Calculated properties

LaGd₃Mo₆O₂₄ in P1, no. 1
functional: hybrid DFT (HSE06)
theoretical E_g: 4.8 eV

CaZrO3 in R-3
functional: hybrid DFT (HSE06)
E_f: -3.4 eV per atom
experimental value: CaZrO3 (perovskite, Pnma): formation enthalpy -1766.9 kJ/mol (298.15 K)

In₂₆AlP₂₇ in F-43m, no. 216
functional: DFT (r2SCAN)
high-frequency dielectric constant ε_∞ (r2SCAN): 9.49

Ag8FeSb7S8 in Cm
functional: r2SCAN+rVV10
E_f: 0.0 eV per atom

Cu12GaSi3 in P4/mmm
functional: DFT (r2SCAN)
ρ: 8.10 g cm⁻³
decomposition energy ΔE_d (compound minus competing phases): 30 meV/atom
E_coh: 4.03 eV per atom
N(E_F): 0.26 per eV per atom

Rb₃NbTe₂Se₂(001) surface in Fmm2, no. 42
functional: r2SCAN+rVV10
remark: may be polar
surface formation energy: 0.3 J/m2

niobium arsenide in I4₁md, no. 109
functional: DFT (r2SCAN)
net magnetization: 0.0 μ_B/atom

Hf₃Co(041) surface in Cmcm, no. 63
functional: DFT (r2SCAN)
remark: perhaps lowered by a distortion
surface formation energy: 2.0 J/m2

Zr₇SnV₁₆O₅₆ in R-3, no. 148
functional: DFT (r2SCAN)
ρ: 2.94 g cm⁻³
decomposition energy ΔE_d (compound minus competing phases): 0 meV/atom
E_coh: 6.28 eV per atom

Y36W5SeO72 in P-1
functional: DFT (r2SCAN)
net magnetization: 0.0 μ_B/atom

Sc4Sb3Se in Cmmm
functional: RPBE
remark: +0.11 eV on another face
nitrogen adsorption energy calculated with the RPBE functional: 0.36 eV

ilmenite-type manganese metagermanate in R-3, no. 148, gap: HSE06, wavelength: 589, thickness: 500
functional: r2SCAN with independent particles and HSE06's gap, at 589 nm
index of refraction at λ = 589 nm (if hν is below the direct bandgap): 1.98
double refraction at 589 nm (if that is longer than the direct-gap wavelength): 0.021

Cs₃HTe₂(010) surface in P2₁/c, no. 14
functional: r2SCAN+rVV10
surface formation energy: 0.2 J/m2

HgBeSe₂ in I-42d, no. 122
functional: DFT (r2SCAN)
net magnetization: 0.0 μ_B/atom

Os₃PtAl₄ in P4/mmm, no. 123
functional: DFT (r2SCAN)
ρ: 13.29 g cm⁻³
decomposition energy ΔE_d (compound minus competing phases): 42 meV/atom
E_coh: 6.18 eV per atom
N(E_F): 0.55 per eV per atom

Mn₃Co in Immm, no. 71
functional: DFT (r2SCAN)
E_f: -0.1 eV per atom